First-principles data

r2SCAN run on alpha-Si₃N₄, tantalum-for-silicon substitution (Ta_Si), Wyckoff position 6c, coordinated by 4 N at an average distance of 1.74 Å finished: Bader charge on Ta for defect charge state q = +1 = 2.63 e, Bader charge on Ta for defect charge state q = 0 = 2.29 e, Bader charge on Ta for defect charge state q = -1 = 1.93 e, Bader charge on Ta for defect charge state q = -3 = 1.64 e, Bader charge on Ta for defect charge state q = -4 = 1.84 e
r2SCAN run on rhombohedral LiNbO₃ in R3c, tantalum-for-niobium substitution (Ta_Nb) finished: Bader charge on Ta for defect charge state q = +4 = 2.97 e, Bader charge on Ta for defect charge state q = 0 = 3.02 e
r2SCAN run on t-ZrO₂, tantalum interstitial defect (Taᵢ) (remark: this charge state isn't settled) finished: Bader charge on Ta for defect charge state q = +5 = 2.84 e, Bader charge on Ta for defect charge state q = +3 = 2.27 e, Bader charge on Ta for defect charge state q = +1 = 1.66 e